Simulation summary

Q: What does r²SCAN give for NiPt2 [No. 164]?
A: The Ni 3d projected DOS at the Fermi level (states/eV per Ni atom) is 0.27 and the Pt 5d projected DOS at the Fermi level (states/eV per Pt atom) is 0.49.

Q: What does r²SCAN give for MoNi3Pt12 [No. 123]?
A: The Mo 4d projected DOS at the Fermi level (states/eV per Mo atom) is 1.27, the Ni 3d projected DOS at the Fermi level (states/eV per Ni atom) is 1.29 and the Pt 5d projected DOS at the Fermi level (states/eV per Pt atom) is 0.89.

Task: estimate the r2SCAN+U result for Cu3O4Y [No. 223].
Answer: Y 4d projected DOS at the Fermi level (states/eV per Y atom) 0.011, Cu 3d projected DOS at the Fermi level (states/eV per Cu atom) 0.37 and O 2p projected DOS at the Fermi level (states/eV per O atom) 0.12

Task: estimate the r²SCAN result for Ge5La3 [No. 43].
Answer: La 5d projected DOS at the Fermi level (states/eV per La atom) 0.72, La 4f projected DOS at the Fermi level (states/eV per La atom) 0.091, Ge 4s projected DOS at the Fermi level (states/eV per Ge atom) 0.035 and Ge 4p projected DOS at the Fermi level (states/eV per Ge atom) 0.24

Task: estimate the r²SCAN result for Al5Hf6Nb [No. 65].
Answer: Hf 5d projected DOS at the Fermi level (states/eV per Hf atom) 0.82, Nb 4d projected DOS at the Fermi level (states/eV per Nb atom) 0.65 and Al 3p projected DOS at the Fermi level (states/eV per Al atom) 0.24

Q: What does r²SCAN give for Al2NiPt6 [No. 69]?
A: The Ni 3d projected DOS at the Fermi level (states/eV per Ni atom) is 1.23, the Pt 5d projected DOS at the Fermi level (states/eV per Pt atom) is 0.46 and the Al 3p projected DOS at the Fermi level (states/eV per Al atom) is 0.13.

Task: estimate the r²SCAN result for La11Ag9Au4 [Cmmm].
Answer: La 5d projected DOS at the Fermi level (states/eV per La atom) 1.13, La 4f projected DOS at the Fermi level (states/eV per La atom) 0.13, Ag 4d projected DOS at the Fermi level (states/eV per Ag atom) 0.060 and Au 5d projected DOS at the Fermi level (states/eV per Au atom) 0.054

Task: estimate the r²SCAN result for Au4Ca5Ga [No. 123].
Answer: Ca 3d projected DOS at the Fermi level (states/eV per Ca atom) 0.54, Au 5d projected DOS at the Fermi level (states/eV per Au atom) 0.046, Ga 4s projected DOS at the Fermi level (states/eV per Ga atom) 0.037 and Ga 4p projected DOS at the Fermi level (states/eV per Ga atom) 0.62

Q: What does r2SCAN+U give for CuMnAm2O6 [P21/c]?
A: The Cu 3d projected DOS at the Fermi level (states/eV per Cu atom) is 0.32, the Mn 3d projected DOS at the Fermi level (states/eV per Mn atom) is 0.16, the Am 6d projected DOS at the Fermi level (states/eV per Am atom) is 0.014, the Am 5f projected DOS at the Fermi level (states/eV per Am atom) is 0.66 and the O 2p projected DOS at the Fermi level (states/eV per O atom) is 0.080.

Q: What does r²SCAN give for Mn2Tb [No. 63]?
A: The Tb 5d projected DOS at the Fermi level (states/eV per Tb atom) is 0.86 and the Mn 3d projected DOS at the Fermi level (states/eV per Mn atom) is 0.50.

Task: estimate the r²SCAN result for AuCu3Ge4Y2 [No. 115].
Answer: Y 4d projected DOS at the Fermi level (states/eV per Y atom) 0.54, Cu 3d projected DOS at the Fermi level (states/eV per Cu atom) 0.14, Au 5d projected DOS at the Fermi level (states/eV per Au atom) 0.14, Ge 4s projected DOS at the Fermi level (states/eV per Ge atom) 0.042 and Ge 4p projected DOS at the Fermi level (states/eV per Ge atom) 0.39

Task: estimate the r²SCAN result for La3TiAl8 [R3m].
Answer: La 5d projected DOS at the Fermi level (states/eV per La atom) 0.65, La 4f projected DOS at the Fermi level (states/eV per La atom) 0.084, Ti 3d projected DOS at the Fermi level (states/eV per Ti atom) 0.93 and Al 3p projected DOS at the Fermi level (states/eV per Al atom) 0.27

Q: What does r²SCAN give for CrGa5Ru6 [No. 71]?
A: The Cr 3d projected DOS at the Fermi level (states/eV per Cr atom) is 0.78, the Ru 4d projected DOS at the Fermi level (states/eV per Ru atom) is 1.16, the Ga 4s projected DOS at the Fermi level (states/eV per Ga atom) is 0.020 and the Ga 4p projected DOS at the Fermi level (states/eV per Ga atom) is 0.14.

Q: What does r²SCAN give for CrSi2Zr [No. 55]?
A: The Zr 4d projected DOS at the Fermi level (states/eV per Zr atom) is 0.55, the Cr 3d projected DOS at the Fermi level (states/eV per Cr atom) is 0.80 and the Si 3p projected DOS at the Fermi level (states/eV per Si atom) is 0.12.

Q: What does r2SCAN+rVV10 give for Sc3Te3Se [I4132]?
A: The Sc 3d projected DOS at the Fermi level (states/eV per Sc atom) is 0.90, the Te 5s projected DOS at the Fermi level (states/eV per Te atom) is 0.001, the Te 5p projected DOS at the Fermi level (states/eV per Te atom) is 0.13 and the Se 4p projected DOS at the Fermi level (states/eV per Se atom) is 0.033.

Task: estimate the r²SCAN result for GaNb2Rh9 [No. 123].
Answer: Nb 4d projected DOS at the Fermi level (states/eV per Nb atom) 0.44, Rh 4d projected DOS at the Fermi level (states/eV per Rh atom) 0.61, Ga 4s projected DOS at the Fermi level (states/eV per Ga atom) 0.084 and Ga 4p projected DOS at the Fermi level (states/eV per Ga atom) 0.15

Q: What does r2SCAN+rVV10 give for La6Sb3Se2Te [No. 12]?
A: The La 5d projected DOS at the Fermi level (states/eV per La atom) is 0.61, the La 4f projected DOS at the Fermi level (states/eV per La atom) is 0.12, the Sb 5s projected DOS at the Fermi level (states/eV per Sb atom) is 0.002, the Sb 5p projected DOS at the Fermi level (states/eV per Sb atom) is 0.089, the Te 5s projected DOS at the Fermi level (states/eV per Te atom) is 0.004 and the Te 5p projected DOS at the Fermi level (states/eV per Te atom) is 0.065.

Q: What does r²SCAN give for Ag7Cu3 [No. 8]?
A: The Cu 3d projected DOS at the Fermi level (states/eV per Cu atom) is 0.084 and the Ag 4d projected DOS at the Fermi level (states/eV per Ag atom) is 0.039.

Q: What does r²SCAN give for CuLa6Ni3 [No. 11]?
A: The La 5d projected DOS at the Fermi level (states/eV per La atom) is 1.02, the La 4f projected DOS at the Fermi level (states/eV per La atom) is 0.096, the Ni 3d projected DOS at the Fermi level (states/eV per Ni atom) is 0.29 and the Cu 3d projected DOS at the Fermi level (states/eV per Cu atom) is 0.084.

Q: What does r²SCAN give for Au2Fe [No. 12]?
A: The Fe 3d projected DOS at the Fermi level (states/eV per Fe atom) is 0.72 and the Au 5d projected DOS at the Fermi level (states/eV per Au atom) is 0.098.

Q: What does r²SCAN give for Nb2RhZn [No. 123]?
A: The Nb 4d projected DOS at the Fermi level (states/eV per Nb atom) is 0.88, the Rh 4d projected DOS at the Fermi level (states/eV per Rh atom) is 0.68 and the Zn 3d projected DOS at the Fermi level (states/eV per Zn atom) is 0.024.

Task: estimate the r²SCAN result for GaIrScZn [No. 216].
Answer: Sc 3d projected DOS at the Fermi level (states/eV per Sc atom) 0.45, Ir 5d projected DOS at the Fermi level (states/eV per Ir atom) 0.40, Zn 3d projected DOS at the Fermi level (states/eV per Zn atom) 0.009, Ga 4s projected DOS at the Fermi level (states/eV per Ga atom) 0.027 and Ga 4p projected DOS at the Fermi level (states/eV per Ga atom) 0.17

Task: estimate the r²SCAN result for TiNiC [P-62m].
Answer: Ti 3d projected DOS at the Fermi level (states/eV per Ti atom) 0.27, Ni 3d projected DOS at the Fermi level (states/eV per Ni atom) 0.30 and C 2p projected DOS at the Fermi level (states/eV per C atom) 0.094

Q: What does r2SCAN+rVV10 give for InMg2Sb2 [No. 164]?
A: The In 5s projected DOS at the Fermi level (states/eV per In atom) is 0.49, the In 5p projected DOS at the Fermi level (states/eV per In atom) is 0.064, the Sb 5s projected DOS at the Fermi level (states/eV per Sb atom) is 0.015 and the Sb 5p projected DOS at the Fermi level (states/eV per Sb atom) is 0.39.